{"formula": "monoclinic thallium protactinium chloride (Tl₂PaCl₆)", "sg": "P2₁/c", "xc": "r2SCAN+rVV10", "thallium 6s occupation number per atom": 2.0, "normalized first moment of the occupied Tl 6s projected density of states about the VBM [eV]": -5.21, "thallium 6p occupation number per atom": 0.6, "protactinium 6d occupation number per atom": 2.2, "protactinium 5f occupation number per atom": 1.8, "normalized first moment of the occupied Pa 5f projected density of states about the VBM [eV]": -1.66}
{"formula": "tetragonal ScRuSbO₆", "sg": "P4₂nm", "xc": "r²SCAN", "scandium 3d occupation number per atom": 1.1, "normalized first moment of the occupied Sc 3d projected density of states about the VBM [eV]": -4.07, "ruthenium 4d occupation number per atom": 5.8, "normalized first moment of the occupied Ru 4d projected density of states about the VBM [eV]": -3.26, "antimony 5s occupation number per atom": 0.7, "normalized first moment of the occupied Sb 5s projected density of states about the VBM [eV]": -9.01}
{"formula": "monoclinic Sr₅SiO₄Br₆", "sg": "C2/c", "xc": "r²SCAN", "silicon 3p occupation number per atom": 0.9, "normalized first moment of the occupied Si 3p projected density of states about the VBM [eV]": -3.38, "oxygen 2p occupation number per atom": 5.3, "normalized first moment of the occupied O 2p projected density of states about the VBM [eV]": -1.78, "bromine 4p occupation number per atom": 5.7, "normalized first moment of the occupied Br 4p projected density of states about the VBM [eV]": -1.38}
{"formula": "orthorhombic scandium iron germanide (Sc₃Fe₂Ge₃)", "sg": "Cmcm", "xc": "r²SCAN", "scandium 3d occupation number per atom": 1.9, "EF-referenced center of mass of the occupied Sc 3d partial DOS [eV]": -1.87, "iron 3d occupation number per atom": 6.8, "EF-referenced center of mass of the occupied Fe 3d partial DOS [eV]": -2.43, "germanium 4s occupation number per atom": 1.4, "EF-referenced center of mass of the occupied Ge 4s partial DOS [eV]": -9.16}
{"formula": "Sc3Ru4Sn", "sg": "R-3m", "xc": "r²SCAN", "scandium 3d occupation number per atom": 1.8, "EF-referenced center of mass of the occupied Sc 3d partial DOS [eV]": -1.88, "ruthenium 4d occupation number per atom": 7.6, "EF-referenced center of mass of the occupied Ru 4d partial DOS [eV]": -1.73, "tin 5s occupation number per atom": 1.2, "EF-referenced center of mass of the occupied Sn 5s partial DOS [eV]": -8.32}
{"formula": "orthorhombic zirconium indium nitride (Zr₄InN₂)", "sg": "Cmcm", "xc": "r²SCAN", "zirconium 4d occupation number per atom": 2.8, "EF-referenced center of mass of the occupied Zr 4d partial DOS [eV]": -2.55, "indium 5s occupation number per atom": 1.1, "EF-referenced center of mass of the occupied In 5s partial DOS [eV]": -6.45, "indium 5p occupation number per atom": 2.4, "EF-referenced center of mass of the occupied In 5p partial DOS [eV]": -2.40}
{"formula": "orthorhombic Ca₂RhIrSn₄ intermetallic", "sg": "Amm2", "xc": "r²SCAN", "tin 5p occupation number per atom": 2.9, "EF-referenced center of mass of the occupied Sn 5p partial DOS [eV]": -3.19}
{"formula": "monoclinic sodium iron indium oxide (Na₂FeInO₄)", "sg": "P2/m", "xc": "r2SCAN+U", "iron 3d occupation number per atom": 5.6, "normalized first moment of the occupied Fe 3d projected density of states about the VBM [eV]": -5.76, "indium 5s occupation number per atom": 0.6, "normalized first moment of the occupied In 5s projected density of states about the VBM [eV]": -4.76, "indium 5p occupation number per atom": 0.7, "normalized first moment of the occupied In 5p projected density of states about the VBM [eV]": -3.24}
{"formula": "monoclinic Ag₃MnBr₂F₆", "sg": "C2/m", "xc": "r2SCAN+U", "silver 4d occupation number per atom": 9.8, "EF-referenced center of mass of the occupied Ag 4d partial DOS [eV]": -2.24, "manganese 3d occupation number per atom": 4.6, "EF-referenced center of mass of the occupied Mn 3d partial DOS [eV]": -5.03, "bromine 4p occupation number per atom": 5.3, "EF-referenced center of mass of the occupied Br 4p partial DOS [eV]": -2.49}
{"formula": "Ba3AgGa", "sg": "C2/m", "xc": "r²SCAN", "gallium 4p occupation number per atom": 2.9, "EF-referenced center of mass of the occupied Ga 4p partial DOS [eV]": -1.67}
{"formula": "orthorhombic NaCuMnSe₂S", "sg": "Cmcm", "xc": "r²SCAN", "sulfur 3p occupation number per atom": 4.9, "EF-referenced center of mass of the occupied S 3p partial DOS [eV]": -3.56}
{"formula": "monoclinic Ca₂Ir₂In₃Al intermetallic", "sg": "Cm", "xc": "r²SCAN", "iridium 5d occupation number per atom": 8.4, "EF-referenced center of mass of the occupied Ir 5d partial DOS [eV]": -2.33, "indium 5s occupation number per atom": 1.2, "EF-referenced center of mass of the occupied In 5s partial DOS [eV]": -5.75, "indium 5p occupation number per atom": 2.3, "EF-referenced center of mass of the occupied In 5p partial DOS [eV]": -2.93}
{"formula": "orthorhombic barium scandium fluoride (BaScF₅)", "sg": "Immm", "xc": "r²SCAN", "barium 5p occupation number per atom": 5.9, "normalized first moment of the occupied Ba 5p projected density of states about the VBM [eV]": -8.25, "scandium 3d occupation number per atom": 1.0, "normalized first moment of the occupied Sc 3d projected density of states about the VBM [eV]": -1.75, "fluorine 2p occupation number per atom": 5.7, "normalized first moment of the occupied F 2p projected density of states about the VBM [eV]": -1.06}
{"formula": "C12H13ClN2O4", "sg": "P-1", "xc": "r2SCAN+rVV10", "carbon 2p occupation number per atom": 2.6, "normalized first moment of the occupied C 2p projected density of states about the VBM [eV]": -5.76, "hydrogen 1s occupation number per atom": 0.5, "normalized first moment of the occupied H 1s projected density of states about the VBM [eV]": -7.20, "oxygen 2p occupation number per atom": 4.8, "normalized first moment of the occupied O 2p projected density of states about the VBM [eV]": -5.04}
{"formula": "monoclinic vanadium tungsten silicide (VWSi₄)", "sg": "C2/m", "xc": "r²SCAN", "vanadium 3d occupation number per atom": 4.2, "EF-referenced center of mass of the occupied V 3d partial DOS [eV]": -1.83, "tungsten 5d occupation number per atom": 5.4, "EF-referenced center of mass of the occupied W 5d partial DOS [eV]": -3.02, "silicon 3p occupation number per atom": 2.7, "EF-referenced center of mass of the occupied Si 3p partial DOS [eV]": -4.55}
{"formula": "orthorhombic thallium aluminum fluoride (Tl₂AlF₅)", "sg": "Cmcm", "xc": "r²SCAN", "thallium 6s occupation number per atom": 1.8, "normalized first moment of the occupied Tl 6s projected density of states about the VBM [eV]": -1.84, "thallium 6p occupation number per atom": 0.4, "normalized first moment of the occupied Tl 6p projected density of states about the VBM [eV]": -3.03, "aluminum 3p occupation number per atom": 0.6, "normalized first moment of the occupied Al 3p projected density of states about the VBM [eV]": -4.49}
{"formula": "hexagonal vanadium chromium phosphide (VCrP)", "sg": "P6̄2m", "xc": "r²SCAN", "vanadium 3d occupation number per atom": 4.0, "EF-referenced center of mass of the occupied V 3d partial DOS [eV]": -2.70, "chromium 3d occupation number per atom": 5.4, "EF-referenced center of mass of the occupied Cr 3d partial DOS [eV]": -2.49, "phosphorus 3p occupation number per atom": 3.6, "EF-referenced center of mass of the occupied P 3p partial DOS [eV]": -5.62}
{"formula": "monoclinic KGeF₃", "sg": "P2₁/m", "xc": "r2SCAN+rVV10", "potassium 3p occupation number per atom": 6.0, "normalized first moment of the occupied K 3p projected density of states about the VBM [eV]": -11.62, "germanium 4s occupation number per atom": 1.5, "normalized first moment of the occupied Ge 4s projected density of states about the VBM [eV]": -4.23, "germanium 4p occupation number per atom": 1.1, "normalized first moment of the occupied Ge 4p projected density of states about the VBM [eV]": -3.33}
{"formula": "C14H14IN3O3S", "sg": "P-1", "xc": "r2SCAN+rVV10", "nitrogen 2p occupation number per atom": 3.3, "normalized first moment of the occupied N 2p projected density of states about the VBM [eV]": -4.69, "sulfur 3p occupation number per atom": 1.5, "normalized first moment of the occupied S 3p projected density of states about the VBM [eV]": -7.67, "iodine 5p occupation number per atom": 4.6, "normalized first moment of the occupied I 5p projected density of states about the VBM [eV]": -1.84}
{"formula": "tetragonal Ba₂SrPt₂ intermetallic", "sg": "P4/mbm", "xc": "r²SCAN", "barium 5p occupation number per atom": 6.0, "EF-referenced center of mass of the occupied Ba 5p partial DOS [eV]": -13.72, "platinum 5d occupation number per atom": 9.6, "EF-referenced center of mass of the occupied Pt 5d partial DOS [eV]": -2.47}
{"formula": "monoclinic cesium actinium titanium sulfide (CsAcTiS₄)", "sg": "P2₁/m", "xc": "r2SCAN+rVV10", "sulfur 3p occupation number per atom": 4.7, "normalized first moment of the occupied S 3p projected density of states about the VBM [eV]": -1.46}
{"formula": "C11H10BF2IN2", "sg": "P-1", "xc": "r2SCAN+rVV10", "carbon 2p occupation number per atom": 2.8, "normalized first moment of the occupied C 2p projected density of states about the VBM [eV]": -5.10, "hydrogen 1s occupation number per atom": 0.7, "normalized first moment of the occupied H 1s projected density of states about the VBM [eV]": -5.83, "boron 2p occupation number per atom": 1.1, "normalized first moment of the occupied B 2p projected density of states about the VBM [eV]": -6.98}
{"formula": "monoclinic lithium nickel cobalt oxide (Li₃NiCo₂O₆)", "sg": "C2/m", "xc": "r2SCAN+U", "nickel 3d occupation number per atom": 8.1, "normalized first moment of the occupied Ni 3d projected density of states about the VBM [eV]": -3.75, "cobalt 3d occupation number per atom": 7.2, "normalized first moment of the occupied Co 3d projected density of states about the VBM [eV]": -2.34, "oxygen 2p occupation number per atom": 5.1, "normalized first moment of the occupied O 2p projected density of states about the VBM [eV]": -3.62}
{"formula": "Ca6PN2I3", "sg": "C2/m", "xc": "r2SCAN+rVV10", "phosphorus 3p occupation number per atom": 5.0, "normalized first moment of the occupied P 3p projected density of states about the VBM [eV]": -0.50, "nitrogen 2p occupation number per atom": 4.9, "normalized first moment of the occupied N 2p projected density of states about the VBM [eV]": -0.58, "iodine 5p occupation number per atom": 5.7, "normalized first moment of the occupied I 5p projected density of states about the VBM [eV]": -3.20}
{"formula": "ScPO4·2H2O", "sg": "P21/c", "xc": "r²SCAN", "scandium 3d occupation number per atom": 1.1, "normalized first moment of the occupied Sc 3d projected density of states about the VBM [eV]": -3.11, "hydrogen 1s occupation number per atom": 0.3, "normalized first moment of the occupied H 1s projected density of states about the VBM [eV]": -6.63, "phosphorus 3p occupation number per atom": 1.0, "normalized first moment of the occupied P 3p projected density of states about the VBM [eV]": -4.67}
{"formula": "trigonal La₃NpP₂N₈", "sg": "P3̄m1", "xc": "r²SCAN", "neptunium 5f occupation number per atom": 3.8, "normalized first moment of the occupied Np 5f projected density of states about the VBM [eV]": -2.08, "phosphorus 3p occupation number per atom": 1.1, "normalized first moment of the occupied P 3p projected density of states about the VBM [eV]": -5.75, "nitrogen 2p occupation number per atom": 4.0, "normalized first moment of the occupied N 2p projected density of states about the VBM [eV]": -3.49}
{"formula": "Ba2ThF8", "sg": "I4/mmm", "xc": "r²SCAN", "fluorine 2p occupation number per atom": 5.6, "normalized first moment of the occupied F 2p projected density of states about the VBM [eV]": -0.98}
{"formula": "orthorhombic Zr₃Fe₄Ge₂Si₂", "sg": "Immm", "xc": "r²SCAN", "germanium 4p occupation number per atom": 3.1, "EF-referenced center of mass of the occupied Ge 4p partial DOS [eV]": -3.38, "silicon 3p occupation number per atom": 3.2, "EF-referenced center of mass of the occupied Si 3p partial DOS [eV]": -3.79}
{"formula": "tetragonal calcium rhodium iridium phosphide (Ca₂RhIr₃P₄)", "sg": "P4̄m2", "xc": "r²SCAN", "rhodium 4d occupation number per atom": 8.3, "EF-referenced center of mass of the occupied Rh 4d partial DOS [eV]": -3.35, "iridium 5d occupation number per atom": 8.0, "EF-referenced center of mass of the occupied Ir 5d partial DOS [eV]": -3.77, "phosphorus 3p occupation number per atom": 3.7, "EF-referenced center of mass of the occupied P 3p partial DOS [eV]": -5.11}
{"formula": "cubic strontium cerium fluoride (SrCeF₆)", "sg": "Fm3̄m", "xc": "r²SCAN", "cerium 5d occupation number per atom": 1.1, "normalized first moment of the occupied Ce 5d projected density of states about the VBM [eV]": -1.42, "cerium 4f occupation number per atom": 0.8, "normalized first moment of the occupied Ce 4f projected density of states about the VBM [eV]": -0.64, "fluorine 2p occupation number per atom": 5.5, "normalized first moment of the occupied F 2p projected density of states about the VBM [eV]": -0.68}
{"formula": "monoclinic Ni₅Rh₂Pt₂ intermetallic", "sg": "C2/m", "xc": "r²SCAN", "nickel 3d occupation number per atom": 8.7, "EF-referenced center of mass of the occupied Ni 3d partial DOS [eV]": -2.24, "rhodium 4d occupation number per atom": 8.3, "EF-referenced center of mass of the occupied Rh 4d partial DOS [eV]": -2.89, "platinum 5d occupation number per atom": 9.0, "EF-referenced center of mass of the occupied Pt 5d partial DOS [eV]": -3.77}
{"formula": "tetragonal LaPdAuIn₂ intermetallic", "sg": "P4/nmm", "xc": "r²SCAN", "gold 5d occupation number per atom": 9.5, "EF-referenced center of mass of the occupied Au 5d partial DOS [eV]": -5.00, "indium 5s occupation number per atom": 1.2, "EF-referenced center of mass of the occupied In 5s partial DOS [eV]": -5.79, "indium 5p occupation number per atom": 2.2, "EF-referenced center of mass of the occupied In 5p partial DOS [eV]": -2.66}